Within r2SCAN, tetragonal Mn2Rh4GaAl [P4/mmm] is found to have a net spin moment of 0.00 μB/atom.
tetragonal SrNi2Sn2 [P4/nmm] was studied in r2SCAN, where its maximum ρλ over the transport axes equals 31.0 ×10⁻¹⁶ Ω m².
Within r2SCAN+rVV10, tetragonal NaLi4I5 [I4/mmm] is found to have a calculated electronic band gap of 4.92 eV.
cubic Er5Mg24 [I-43m] was studied in r2SCAN, where its ħω_p (intraband, unscreened) equals 2.86 eV, its lowest volume plasmon energy E_p equals 11.34 eV, its −Re(ε)/Im(ε) at a wavelength of 633 nm equals 1.1, its α_s (opaque sample) equals 25 %, its daylight transmittance of a 10 nm film equals 26 % and its ⟨ε_2^inter⟩ (800–2500 nm) equals 57.
Y4SnSbTe2 [P2/m] was studied in r2SCAN+rVV10, where its Te 5p orbital occupancy per atom equals 4.6 and its centre of gravity of the occupied Te 5p states with respect to the Fermi energy equals -4.22 eV.
cubic YbPt4Hg [F-43m] was studied in r2SCAN, where its nearest-neighbour Pt–Pt distance equals 2.67 angstrom, its d_NN(Pt–Hg) equals 3.14 angstrom and its d_NN(Yb–Pt) equals 3.14 angstrom.
Within r2SCAN+U, monoclinic Ag2Pb2NpO6 [C2/m] is found to have a net spin moment of 0.09 μB/atom.
tetragonal Ba8Bi4OF2 [I4/mmm] was studied in r2SCAN+rVV10, where its bulk/shear modulus ratio equals 1.73, its longitudinal speed of sound equals 3.25 km/s, its sound velocity v_T (shear mode) equals 1.85 km/s, its average elastic wave velocity v_m equals 2.06 km/s, its Debye characteristic temperature equals 188 K and its minimum lattice contribution to the thermal conductivity equals 0.36 W/m·K.
tetragonal Pd4Ag3Sn [I4/mmm] was studied in r2SCAN, where its maximum ρλ over the transport axes equals 17.4 ×10⁻¹⁶ Ω m².
Within r2SCAN, Zr2NbPt9 [P4/mmm] is found to have a density of states at the Fermi energy of 0.47 per eV per atom.
Within r2SCAN, rhombohedral Ba2PbB6O12 [R-3] is found to have a m_h (∥ ab) of 2.0 mₑ and a m_h* (∥ c) of 7.5 mₑ.
rhombohedral CsAg2CeBr6 [R3] was studied in r2SCAN+U shifted to the HSE06 gap, where its RI at 589 nm (polarization ⊥ c) equals 1.92 and its refractive index n in the crystallographic c direction at λ = 589 nm equals 1.93.
Within r2SCAN+U, monoclinic Sr2LaCoMnO7 [Cm] is found to have a Mn 3d orbital occupancy per atom of 4.8, a centre of gravity of the occupied Mn 3d states with respect to the Fermi energy of -4.43 eV, an O 2p orbital occupancy per atom of 5.0 and a centre of gravity of the occupied O 2p states with respect to the Fermi energy of -2.87 eV.
CuSbS [Pnma] was studied in r2SCAN, where its CIELAB lightness equals 70, its a* equals 1, its CIELAB b* equals -2 and its C*_ab equals 2.
tetragonal CaPt2Zn2 [I4/mmm] was studied in r2SCAN, where its calculated electronic band gap equals 0.00 eV.
trigonal BiMnInO6 [P-31c] was studied in HSE06, where its calculated electronic band gap equals 2.74 eV.
tetragonal Dy2MgGe2 [P4/mbm] was studied in r2SCAN, where its ε_1 at 633 nm equals 12 and its imaginary relative permittivity (2nk) at 633 nm equals 18.
Ba2PtIn2 [C2/m] was studied in r2SCAN, where its imaginary dielectric function ε_2 (interband only) at 0.5 eV equals 53, its imaginary dielectric function ε_2 (interband only) at 0.75 eV equals 36, its imaginary dielectric function ε_2 (interband only) at 1 eV equals 21, its imaginary dielectric function ε_2 (interband only) at 1.25 eV equals 17, its imaginary dielectric function ε_2 (interband only) at 1.5 eV equals 15 and its imaginary dielectric function ε_2 (interband only) at 2 eV equals 12.
triclinic C12H10CdN6O3 [P-1] was studied in r2SCAN with spin–orbit coupling, where its VB spin splitting equals 0.00 meV, its valence-band spin-splitting coefficient α equals 0.00 eV Å, its magnitude of the conduction-band spin splitting equals 0.00 meV and its SOC-induced spin-splitting parameter α (conduction band) equals 0.00 eV Å.
Within HSE06, CeZrF7 [P21] is found to have a calculated minimum direct band gap of 4.44 eV.
Within HSE06, monoclinic Ba6RhTe2I3 [C2/m] is found to have a max abs(m) in Rh atomic spheres of 0.13 μ_B.
YFe8Al4 [I4/mmm] was studied in r2SCAN, where its ΔH_f equals -0.18 eV per atom.
orthorhombic Ba2CaBi2 [Ibam] was studied in r2SCAN+rVV10, where its elastic modulus c44 equals 11.3 GPa, its elastic modulus c55 equals 15.6 GPa and its elastic modulus c66 equals 9.5 GPa.
monoclinic InZrSe2 [C2/m] was studied in r2SCAN+rVV10, where its reflectivity at 450 nm equals 36 %, its reflectivity at 550 nm equals 41 %, its reflectivity at 633 nm equals 38 % and its reflectivity at 650 nm equals 37 %.